When Ti3NbRu2 (P4/mmm) is calculated with HSE06, the atomic volume is 15 A^3/atom. We ran HSEsol on TiCr2RuC2 (P63/mmc) and found that its calculated E_gap is 0.0 eV. When α-Li3N (ε_biax = -2% in the (0001) plane) is calculated with r2SCAN+D4, the calculated min. direct gap is 1.742 eV. When LaNiRuSi2 (P4/nmm) is calculated with r2SCAN, the ρ is 6.986 g/cm^3, the mean nearest-neighbour (NN) spacing is 2.537 angstrom, the cell length a is 4.177 angstrom, the unit cell dimension c is 9.666 angstrom and the mean first-shell distance at the Si site is 2.400 angstrom.